Calculated properties

With r2SCAN+U, we obtain for orthorhombic NaSrFeF6 (space group #19) a m*h,∥c of 22 m_0 and a hole mass along the b-axis of 28 m_0. With DFT-r2SCAN, we obtain for hexagonal Ni2SnGe (space group #187) a worst-axis resistivity scaling figure of merit ρ0 × λ of 16.2 ×10⁻¹⁶ Ω m². Calculations on monoclinic CaNb(PO4)2 (space group #12) with DFT-r2SCAN yield a conduction-band effective mass of 6.60 m_0. With r2SCAN+U+rVV10, we obtain for orthorhombic Pb3MnCl8 (space group #21) a mean Pb Bader volume of 24.3 Å³, a mean Mn Bader volume of 11.5 Å³ and a mean Cl Bader volume of 34.0 Å³. Calculations on monoclinic K2Ce2SnSe6 (space group #12) with r2SCAN+rVV10 yield a nearest-neighbour Ce–Se distance of 2.86 Å, a nearest-neighbour Sn–Se distance of 2.97 Å and a nearest-neighbour K–Se distance of 3.30 Å. Calculations on tetragonal KVCl2F (space group #123) with r2SCAN+U yield a site-averaged V spin moment (incl. induced contributions) of 3 Bohr magnetons. Calculations on triclinic MnInF4 (space group #2) with r2SCAN+U yield a linear pressure coefficient of Eg of 30.4 meV/GPa, a theoretical derivative of the band gap with respect to ln V of -2.68 eV, a d ln M/d ln V of 0.01 and a K of 88.1 GPa. With r2SCAN+rVV10, we obtain for trigonal PuICl (space group #156) an iodine electric field gradient (Vzz) of 5.31 ×10²¹ V/m², an asymmetry parameter η of the I EFG tensor of 0.00, an abs(CQ) for I of 88.3 MHz, a highest nuclear quadrupole resonance frequency of iodine of 26.5 MHz, a chlorine electric field gradient (Vzz) of -0.65 ×10²¹ V/m² and an asymmetry parameter η of the Cl EFG tensor of 0.00. Calculations on Zr2InN MAX phase with DFT-r2SCAN yield a K0 of 143 GPa. With r2SCAN+rVV10, we obtain for In2S3 (space group I41md) a n(In 5s) per atom summed over filled states of 0.9, a normalized first moment of the occupied In 5s projected density of states about the VBM of -5.72 eV, a n(In 5p) per atom summed over filled states of 1.5, a n(S 3p) per atom summed over filled states of 4.6 and a normalized first moment of the occupied S 3p projected density of states about the VBM of -1.85 eV. Calculations on trigonal TlPbInCl6 (space group #149) with r2SCAN+rVV10 yield an abs(CQ) for In of 3.25 MHz, a highest nuclear quadrupole resonance frequency of indium of 0.541 MHz, a chlorine electric field gradient (Vzz) of 9.99 ×10²¹ V/m², an asymmetry parameter η of the Cl EFG tensor of 0.81, an abs(CQ) for Cl of 19.7 MHz and a highest nuclear quadrupole resonance frequency of chlorine of 10.9 MHz. Calculations on tetragonal BaSrNb4O12 (SBN50) (space group #123) with r2SCAN + SOC yield a spin-orbit-induced spin splitting in the valence band of 0.00 meV, a linear spin-splitting coefficient for holes of 0.00 eV Å, a magnitude of the conduction-band spin splitting of 0.00 meV and a conduction-band spin-splitting coefficient α of 0.00 eV Å. With DFT-r2SCAN, we obtain for orthorhombic Ba3In8Sn3 (space group #71) a ⟨q_Bader⟩(Ba) of 1.21 e, a ⟨q_Bader⟩(In) of -0.31 e and a ⟨q_Bader⟩(Sn) of -0.38 e. With DFT-r2SCAN, we obtain for Ca2Pd7GaP3 (space group I-4m2) a spectral width of the indefinite-permittivity range of 0.24 eV and a mean imaginary dielectric constant ε₂ due to interband transitions at wavelengths of 800 to 2500 nm of 31. Calculations on YbRuB4 (space group Pbam) with DFT-r2SCAN yield a theoretical bandgap of 0.00 eV. Calculations on tetragonal Rh2NiSb (space group #139) with DFT-r2SCAN yield a ⟨q_Bader⟩(Rh) of -0.42 e, a ⟨q_Bader⟩(Ni) of 0.21 e and a ⟨q_Bader⟩(Sb) of 0.62 e. Calculations on rhombohedral Sc4Ir2Al (space group #166) with DFT-r2SCAN yield a reflectance dip wavelength of 460 nm and a minimum reflectance of the dip of 38 %. Calculations on tetragonal YNi4B2 (space group #136) with DFT-r2SCAN yield a shear modulus G of 99.3 GPa, an elastic modulus of 256 GPa, a transverse contraction ratio of 0.29, a density ρ of 7.49 g/cc, a K of 202 GPa and an A^U of 0.49. Calculations on orthorhombic V5Au (space group #65) with DFT-r2SCAN yield a plasma energy ħω_p of 3.13 eV, a vF,rms of 2.64 ×10⁵ m/s, a bulk resistivity × electron mean free path of 14.1 ×10⁻¹⁶ Ω m², a lowest Drude plasma frequency of 2.80 eV, a max. plasma freq. of 3.52 eV and a best-axis ρλ of 10.8 ×10⁻¹⁶ Ω m². With DFT-r2SCAN, we obtain for tetragonal LaRu2Ga2B (space group #123) a n(La 5d) per atom summed over filled states of 2.0, a centroid of the occupied La 5d PDOS (EF = 0) of -2.95 eV, a n(La 4f) per atom summed over filled states of 0.2, a centroid of the occupied La 4f PDOS (EF = 0) of -1.67 eV, a n(Ru 4d) per atom summed over filled states of 7.3 and a centroid of the occupied Ru 4d PDOS (EF = 0) of -2.68 eV. Calculations on hexagonal Ho5Zr3Ni16As12 (space group #189) with DFT-r2SCAN yield a mean Ho Bader volume of 15.4 Å³, a mean Zr Bader volume of 13.0 Å³, a mean Ni Bader volume of 12.8 Å³ and a mean As Bader volume of 18.3 Å³. Calculations on tetragonal Sc4HfCo5 (space group #123) with DFT-r2SCAN yield an imaginary dielectric function ε2 (interband only) at 3 eV of 18 and an imaginary dielectric function ε2 (interband only) at 5 eV of 11. With r2SCAN+rVV10, we obtain for monoclinic Tl3AsBr6 (space group #14) a mean Tl Bader volume of 31.1 Å³, a mean As Bader volume of 15.9 Å³ and a mean Br Bader volume of 36.1 Å³. Calculations on hexagonal Sc6AlTe2 (space group #189) with DFT-r2SCAN yield a theoretical bandgap of 0.00 eV.